With PW6B95-D3(BJ)//ωB97X-D3(BJ), we obtain for the product complex of the gas-phase ligand exchange Sb(N(CH3)2)3 + BH3 → SbH(N(CH3)2)2 + BH2N(CH3)2 (spin singlet) (remark: not checked against measurements) a ΔH_298 with respect to the isolated reactants of -221.5 kJ mol⁻¹.
Calculations on the complex of NiCl with SiCl$_{4}$ produced in the gas-phase abstraction reaction between NiCl$_{2}$ and SiCl$_{3}$ (in the doublet electronic state) with PW6B95-D3(BJ)//ωB97X-D3(BJ) (remark: not checked against measurements) yield a ΔH_298 with respect to the isolated reactants of -186.8 kJ mol⁻¹.